At the r2SCAN meta-GGA level, ordered TiSi0.5Ge0.5 (Pmmm) (+3% [010]/[001] shear strain) shows an electronic density of states near the Fermi level (within about 0.2 eV) of 0.524 states/eV per atom, an energy relative to the unstrained structure of -0.759 meV per atom and a τ of -0.391 GPa.

According to DFT-LDA, AgC6 (P6/mmm) (remark: doubtful: it relaxed to a cell whose proportions differ from the given one's by over 8%) has an electronic density of states near the Fermi level (within about 0.2 eV) of 0.154 states/eV per atom.